Simulation summary

HSE06+D3 predicts that tetragonal Co1 Cu1 Fe1 S4 Tl2 in P4₂22 has a calculated band gap of 1.64 eV.

r²SCAN+D4 gives LiAsTeS in C2 a calculated band gap of 0.48 eV.

HSE06 hybrid DFT predicts that trigonal Ba2 F2 Se1 in P-3m1 has a calculated band gap of 3.96 eV.

HSE06 hybrid DFT gives cubic NaPtAs (sodium platinum arsenide) in P2₁3 a calculated band gap of 0.00 eV.

HSE06 hybrid DFT predicts that tetragonal BaSrHf₂O₆ (barium strontium hafnium oxide) in I-42m has a calculated band gap of 5.51 eV.

HSE06 hybrid DFT gives KBe4P3 in P4/mmm a calculated band gap of 1.30 eV.

r2SCAN meta-GGA gives hexagonal Zr₆NiSn₂ intermetallic in P-62m (no spin) a calculated band gap of 0.00 eV.

r2SCAN meta-GGA gives zinc-blende AlP a calculated band gap of 1.93 eV. Measurements on AlP (F-43m) find a band gap of 2.43 eV (zincblende, 300 K, indirect).